DFT (r2SCAN) predicts that AgAuSn2 (space group P21/m) has a density of states at the Fermi energy including spin-orbit interaction of 0.39 per eV per atom.
r2SCAN+rVV10 predicts that TlAg2InSe4 (space group I-4) has a density of states at the Fermi energy including spin-orbit interaction of 0.001 per eV per atom.
DFT (r2SCAN) gives lead zirconium oxide (PbZrO₄) (space group I4₁/a, tetragonal) a K/μ of 4.10, a longitudinal speed of sound of 5.26 km/s, a shear sound velocity of 2.26 km/s, an average sound velocity of 2.55 km/s, a Debye temperature of 330 K and a minimum lattice thermal conductivity κ_min of 1.0 W/(m K).
r2SCAN+U+rVV10 predicts that thallium copper bromide (Tl₂CuBr₄) (space group P4/mmm, tetragonal) has a centroid of the occupied Br 4p PDOS (E_VBM = 0) of -2.01 eV.
DFT (r2SCAN) predicts that gadolinium technetium oxide (GdTc₃O₁₂) (space group R3c, rhombohedral) has a 2p orbital population per O atom (occupied states) of 4.6 and a centroid of the occupied O 2p PDOS (E_VBM = 0) of -1.60 eV.
r2SCAN+U predicts that francium potassium cerium fluoride (Fr₂KCeF₆) (space group Fm3̄m, cubic) has an enthalpy of formation of -3.53 eV atom⁻¹.
r2SCAN+U gives thallium magnesium neptunium bromide (TlMgNpBr₆) (space group P3̄1c, trigonal) a principal component of the electric field gradient at the thallium site of -1.85 ×10²¹ V/m², an EFG asymmetry (Tl) of 0.50, a principal component of the electric field gradient at the magnesium site of -0.108 ×10²¹ V/m², an EFG asymmetry (Mg) of 0.03, a Mg quadrupolar coupling constant C_Q (absolute value) of 0.521 MHz and a highest-frequency Mg NQR line of 0.156 MHz.
DFT (r2SCAN) gives ThScCBi (space group P4/nmm) a density of states at the Fermi energy including spin-orbit interaction of 0.26 per eV per atom.
r2SCAN+U predicts that lithium lead manganese oxide (LiPbMnO₄) (space group Imma, orthorhombic) has an enthalpy of formation of -1.65 eV atom⁻¹.
DFT (r2SCAN) gives CoNiCuAl (space group F-43m) a mean Co Bader volume of 14.2 Å3, a mean Ni Bader volume of 14.4 Å3, a mean Cu Bader volume of 11.4 Å3 and a mean Al Bader volume of 5.9 Å3.
DFT (r2SCAN) predicts that LaPd2Si (space group Cmcm) has a La 5d projected DOS at the Fermi level (states/eV per La atom) of 0.84, a La 4f projected DOS at the Fermi level (states/eV per La atom) of 0.083, a Pd 4d projected DOS at the Fermi level (states/eV per Pd atom) of 0.24 and a Si 3p projected DOS at the Fermi level (states/eV per Si atom) of 0.58.
hybrid DFT (HSE06) predicts that Sc₃AmB₄O₁₂ (space group C2, monoclinic) has a theoretical energy band gap of 3.57 eV.
DFT (r2SCAN) gives strontium copper gallium germanide (SrCuGaGe₂) (space group I4̄m2, tetragonal) an enthalpy of formation of -0.37 eV atom⁻¹.
DFT (r2SCAN) gives nickel gallium boride (Ni₅GaB) (space group P4/mmm, tetragonal) a lightness in the CIE L*a*b* color space of 83, a CIELAB red-green coordinate a* of -1, a CIE b* of 3 and a C* of 3.
r2SCAN+rVV10 predicts that Y₈Si₃Te₃S (space group R3̄m, rhombohedral) has a 5p orbital population per Te atom (occupied states) of 4.5, a Te 5p-band center vs. E_F (occupied states) of -3.91 eV, a 3p orbital population per S atom (occupied states) of 4.7 and a S 3p-band center vs. E_F (occupied states) of -4.83 eV.
DFT (r2SCAN) gives silver mercury fluoride (Ag₂HgF₈) (space group P4/mcc, tetragonal) a formation energy relative to the convex hull of 0.0 meV atom⁻¹, an energy of cohesion of 2.52 eV atom⁻¹, a volumetric mass density of 5.71 g cm⁻³ and an E_form (SOC) of -1.315 eV atom⁻¹.